Computed values

MnFeF8 in C2/m | r²SCAN+U | largest atomic moment: 3.19 μB | magnetisation: 0.00 T | lead of parallel spins over the best other order: -2 meV per magnetic atom
half-Heusler MnIrSb | r2SCAN | energy of formation: -0.39 eV per atom
LiF·2H2O in #122 | G₀W₀@r²SCAN | theoretical excess of the least direct gap over the band gap by G0W0, before the exciton: 0.26 eV
Y6CoTe2 in #38, NM calculation | r2SCAN | energy of formation: -0.71 eV per atom
CeNi2Ga7 in Cmcm | r2SCAN | density: 7.25 g/cm³ | energy above competing phases: 44 meV/atom | cohesive energy: 3.76 eV/atom | states at Fermi level: 0.40 per eV per atom
SiPNCl6 in #12 | HSE06 | theoretical band gap: 4.51 eV
Li3Al3Se4S2 in Fdd2 | r²SCANh | theoretical band gap: 4.24 eV
Na2Li2PbO4 in C2 | r2SCAN | energy of formation: -1.63 eV per atom